Computed values

WTeMoO9 in P3m1 by DFT-PBEsol (remark: doubtful: the cell and its end members may not have kept one structure) -> energy of mixing from W2MoO9 and Te2MoO9 in the P-3m1 structure -25.46 meV/atom